Calculated properties

## Pd13Se2 (palladium selenide) [P-1, no. 2], (001) surface plane
DFT (r2SCAN) results
workfunction: 4.8 eV

## Ta3SiTe6 [Pnma, no. 62], scheme: MBD-FI, parts: layers
HSE06+MBD-FI (on r2SCAN+rVV10's structures) results
exfoliation energy E_exf from HSE06 with the MBD-FI dispersion correction: 23.12 meV/Å²

## Ca7TiIr16O48 (calcium titanium iridium oxide) [C2/m, no. 12], (001) surface plane
DFT (r2SCAN) results
surface energy σ: 0.8 J m-2

## ordered Hg0.75Zn0.25S [P-43m, no. 215], Ni interstitial defect (Ni_i)
the study of a defect (r2SCAN+rVV10, against HSE06's band edges) results
energy of formation of the defect with the Fermi energy at the gap centre, in the growth limit that favours it: 1.09 eV
midgap interstitial formation energy E_form relative to the elemental phase: 0.55 eV

## intermetallic TaPt [P4/mmm, no. 123]
DFT (r2SCAN) results
mean atomic volume: 16 Å^3/atom

## Y2MgBe2Si2O10 [P21/c, no. 14]
hybrid DFT (HSE06) results
calculated direct band gap: 6.83 eV

## MgV2O5 [Cmcm]
r2SCAN+rVV10 results
formation enthalpy: -2.8 eV per atom

## cotunnite HfO2 [Pnma, no. 62]
DFT (r2SCAN) results
bulk elastic modulus: 251 GPa
experimental value: bulk modulus = 340 GPa (PbCl2 type)

## ZnTiN2 [Pna21], (010) surface
DFT (r2SCAN) results
surface energy σ: 1.8 J m-2

## Sc6Se5S(10-1) surface [C2/m, no. 12]
DFT (r2SCAN) results
surface energy σ: 0.6 J m-2

## CaTaO4 (calcium tantalum oxide) [P-1, no. 2]
r2SCAN+rVV10 results
D_calc: 5.67 g/cm³
signed distance to the hull of all other phases (positive above): 92 meV atom⁻¹
E_coh: 6.64 eV per atom

## CaMgF4 (calcium magnesium fluoride) [C2/c, no. 15]
DFT (r2SCAN) results
magnetization M: 0.0 Bohr magnetons per atom

## Zr2Rh6H (zirconium rhodium hydride) [Fm-3m, no. 225]
DFT (r2SCAN) results
magnetization M: 0.0 Bohr magnetons per atom

## Y3ZrO6 (yttrium zirconium oxide) [R-3, no. 148]
hybrid DFT (HSE06) results
calculated E_gap: 0.4 eV

## Sb2TeSe2 [R3m, no. 160]
r2SCAN+rVV10 results
D_calc: 6.03 g/cm³
signed distance to the hull of all other phases (positive above): 10 meV atom⁻¹
E_coh: 2.91 eV per atom

## Ba5Ga5Sn [P-6m2]
DFT (r2SCAN) results
mean atomic volume: 31 Å^3/atom

## intermetallic AgAu5Al(113) surface [P4/mmm, no. 123]
DFT (r2SCAN) results
surface energy σ: 1.0 J m-2

## GeI2Cl [C2/m], (001) surface
r2SCAN+rVV10 results
VBM depth below vacuum: 6.9 eV

## U2NiC3 (uranium nickel carbide) [Pnma, no. 62]
DFT (r2SCAN) results
mean atomic volume: 13 Å^3/atom

## PbTe3 (lead telluride) [P4/mmm, no. 123]
r2SCAN+rVV10 results
magnetization M: 0.0 Bohr magnetons per atom

## scheelite-type YVO4 [I41/a, no. 88]
DFT (r2SCAN) results
energy of sulphidation by H2S: 0.38 eV per H₂S

## intermetallic CaNi5 [P6/mmm, no. 191]
DFT (r2SCAN) results
shear modulus: 72 GPa
elastic modulus (E): 184 GPa

## Zr2Al [I4/mcm], (112) surface
DFT (r2SCAN) results
surface energy σ: 1.8 J m-2

## Ga24RuB7N32 [P1, no. 1]
hybrid DFT (HSE06) results
calculated E_gap: 2.4 eV

## Sr4GaSb (strontium gallium antimonide) [Pmn21, no. 31]
r2SCAN+rVV10 results
D_calc: 4.14 g/cm³
signed distance to the hull of all other phases (positive above): 15 meV atom⁻¹
E_coh: 2.97 eV per atom
DOS at the Fermi level: 0.04 per eV per atom

## CaZn7O8 (calcium zinc oxide) [P3m1, no. 156]
hybrid DFT (HSE06) results
D_calc: 5.19 g/cm³
signed distance to the hull of all other phases (positive above): 35 meV atom⁻¹

## spinel Ni2GeO4, gap: HSE06, wavelength: 589, thickness: 500
r2SCAN with independent particles and HSE06's gap, at long wavelengths results
index of refraction n(λ → ∞) at the independent-particle level: 2.04
static birefringence Δn (IPA): 0.013

## ordered Ta0.5Nb0.5O2(110) surface [I41, no. 80]
DFT (r2SCAN) results
workfunction: 3.6 eV

## SrMg24Zn7S32 (strontium magnesium zinc sulfide) [P-43m, no. 215]
r2SCANh results
calculated E_gap: 4.2 eV

## Ba24FeMo7O48 (barium iron molybdenum oxide) [P1, no. 1]
DFT (r2SCAN) results
calculated E_gap: 0.8 eV

## YHf5N4 (yttrium hafnium nitride) [C2/m, no. 12]
DFT (r2SCAN) results
shear modulus: 115 GPa
elastic modulus (E): 289 GPa

## MgCd4S5 [I-4], (210) surface
band alignment in G0W0 (on r2SCAN's bands) results
E_vac − E_VBM (G0W0, lowest-energy surface): 7.33 eV
EA (G0W0): 4.42 eV